Calculated properties

crystal; symmetry; experiment; theory; heat of formation [eV/atom]
NaSe₂Sm; R3̄m; -; GGA-PBE; -1.70
Pt₁₂Si₅; I4/m; -; r²SCAN; -0.58
Li₂MoO₄; I4̄; Li2MoO4 (R-3): formation enthalpy = -363.36 kcal/mol (298 K); r2SCANh; -2.25
Cl₂Co₃O₁₀Se₄; C2/m; -; r2SCAN+rVV10; -0.96
As₂Mg₂O₅; C2/c; -; GGA-PBE; -1.88
AgF₄; I4₁md; -; GGA-PBE; -0.76
Cs3InH6; I4/m; -; r²SCAN; -0.17
Ni₉Sn; Cmmm; -; r²SCAN; -0.02
La₂PtSi₃; Imm2; -; r²SCAN; -1.05
B₂FeMo; Pnma; -; r²SCAN; -0.32
MnO₄Pb₂; Fmm2; -; r2SCAN+rVV10; -1.57
Mn₂O₁₂PrSb₃; P3; -; r²SCAN; -2.01
AsBr₄GeH₃; P1; -; r2SCAN+D4; -0.28
AuBeRbS₂; Cmme; -; HSEsol; -0.94
Ge₄Pd₄Tm₃; Immm; -; r²SCAN; -0.95
IrPZr; Pnma; -; GGA-PBE; -1.18
C₂Co₂Sc; P3̄m1; -; r²SCAN; -0.23
F₇LiOV₄; P4mm; -; r2SCAN+U; -2.69
F₆KNaSe; R3; -; r²SCAN; -2.33
Cl₄MgRa; I4₁/a; -; r2SCAN+rVV10; -2.56
Mn₂Si₃; P4̄c2; -; r²SCAN; -0.12
Cl₆InSnY; Pna2₁; -; r²SCAN; -1.71
Hg8Br3Cl; Cm; -; r2SCAN+D3; -0.36
Ba3Gd2Co2O10; P321; -; r²SCAN; -2.52